DFT results

m-hafnium oxide, Ag(i) defect, net spin 0 μB at charge +1 and 1 μB at charge 0 by DFT-HSE06 (remark: one charge is never the lowest (negative U)) -> mass-weighted displacement ΔQ between charge states +1 and 0 2.68 amu^½ Å, maximum displacement of any atom between the q = +1 and q = 0 geometries 0.15 angstrom